## cyclo[CCHCH2CHCHCHCHCH] adsorbed on Rh(100)
rev-vdW-DF2 results
remark: this method missed its lab check
E$_f$ (vs. CH$_4$(g), H$_2$(g)): 6.52 eV

## NH$_2$NH adsorbed on an Ir(111) slab already carrying 2.5 Me-amd per nm², 1.61 nm² cell, Me-amd: N,N'-dimethylacetamidinate
r2SCAN+rVV10//rev-vdW-DF2 results
remark: the same calculation in rev-vdW-DF2 missed its lab check on clean surfaces
E$_f$ (vs. NH$_3$(g), H$_2$(g)): 0.87 eV